Calculated properties

O vacancy with added H and F near the interface of monoclinic HfO2(001) on amorphous SiO2, 0.2 Å from interface 1, on the monoclinic HfO$_2$ side / HSE06 (remark: one site in one model; not checked against measurements) / binding energy (positive if bound) relative to free H and F atoms, charge +1 before and after: 7.47 eV / binding energy (positive if bound) relative to free H and F atoms, charge 0 before and after: 8.52 eV / binding energy (positive if bound) relative to free H and F atoms, charge -2 before and after: 8.75 eV / binding energy (positive if bound) relative to a free H atom and a free F atom (Fermi level at the CBM of monoclinic HfO2): 8.75 eV
regular As-As bond with added H and F near the interface of Al2O3 on As-terminated In0.5Ga0.5As(001), 1.2 Å below the upper Al$_2$O$_3$/As-terminated In$_{0.5}$Ga$_{0.5}$As(001) interface (interface 1), in the In$_{0.5}$Ga$_{0.5}$As / r2SCAN (remark: one site in one model; includes a wider rearrangement of the stack; not checked against measurements) / binding energy (positive if bound) relative to free H and F atoms, charge +1 before and after: 6.58 eV / binding energy (positive if bound) relative to free H and F atoms, charge 0 before and after: 7.77 eV / binding energy (positive if bound) relative to a free H atom and a free F atom (Fermi level at the VBM of In0.5Ga0.5As): 7.77 eV / binding energy (positive if bound) relative to a free H atom and a free F atom (Fermi level at mid-gap of In0.5Ga0.5As): 7.77 eV / binding energy (positive if bound) relative to a free H atom and a free F atom (Fermi level at the CBM of In0.5Ga0.5As): 7.77 eV